Calculated properties

compound & space group & system & functional & margin from the conduction edge up to the lowest empty d level by G0W0 from r2SCAN [eV] \\
\hline
cobalt iron oxide (Co$_{2}$FeO$_{4}$) & Imma & start: r²SCAN & spin-polarised G₀W₀@r2SCAN & 0.00 \\
tetragonal spinel CoMn$_{2}$O$_{4}$ & - & start: r²SCAN & spin-polarised G₀W₀@r2SCAN & 0.00 \\
sodium iron titanium oxide (Na$_{3}$Fe$_{3}$TiO$_{8}$) & P2/m & start: r²SCAN & spin-polarised G₀W₀@r2SCAN & 0.00 \\
calcium lanthanum cobalt oxide (CaLa$_{2}$CoO$_{6}$) & R-3 & start: r²SCAN & spin-polarised G₀W₀@r2SCAN & 0.00 \\
calcium vanadium oxide (CaV$_{3}$O$_{5}$) & Cmcm & start: r²SCAN & spin-polarised G₀W₀@r2SCAN & 0.00 \\
SrNi$_{2}$(AsO$_{4}$)$_{2}$ & R-3 & start: r²SCAN & spin-polarised G₀W₀@r2SCAN & 0.56 \\
Co$_{3}$O$_{2}$F$_{4}$ & P2$_{1}$/c & start: r²SCAN & spin-polarised G₀W₀@r2SCAN & 0.00 \\
BaSrFe4O8 & P-31m & start: r²SCAN & spin-polarised G₀W₀@r2SCAN & 0.00 \\
titanium vanadium oxide (Ti$_{2}$VO$_{5}$) & C2/c & start: r²SCAN & spin-polarised G₀W₀@r2SCAN & 0.00 \\
TiV2O4 & Fd-3m & start: r²SCAN & spin-polarised G₀W₀@r2SCAN & 0.00 \\